Computed values

Crystal  Symmetry  System  Theory  Remark  Result
Pd2Ge  P63/mmc  -  LDA  -  E_f -0.43 eV/atom
ordered CsCaCl2.5Br0.5  Cmmm  -  PBEsol  doubtful  m_h* (harmonic average over directions) 1.671 m₀
Ge2BiSb3Te8  Cm  at 4 GPa  PBEsol  -  calculated band gap 0.00 eV
WTi3Si3Ge  Pm  -  r2SCAN  -  a-axis lattice constant 4.893 Å; lattice constant b 3.018 Å; unit cell dimension c 8.146 Å; ρ 6.686 g/cm^3; mean NN distance 2.616 Å; β angle of the conventional unit cell 90.16 deg
CoRhAl2  P4/mmm  constrained to the RuRhAl2 lattice  PBE  -  magnetization M 0.00 Bohr magnetons per atom
ZrSiC2  P3m1  -  PET-OMat-S+D3(BJ) (machine-learned potential)  -  C11 282.0 GPa; C12 97.40 GPa; C13 91.49 GPa; C33 337.4 GPa; C44 -6.80 GPa
LiNi  Pm-3m  -  PBEsol  doubtful  mean density of states in a window of roughly ±0.2 eV centred on E_F 0.831 states/eV per atom
PtZrS4  -  2D form, constrained to the HfZrS4 lattice  PBEsol  doubtful  m_h* (harmonic average over directions) 0.666 m₀